Simulation summary

r²SCAN+SOC predicts that the Pd6Sb2P (10-10) surface [P-62m] (film thickness 6.0 Å) has a density of states within about 0.2 eV of the Fermi level of 0.339 states/eV per atom.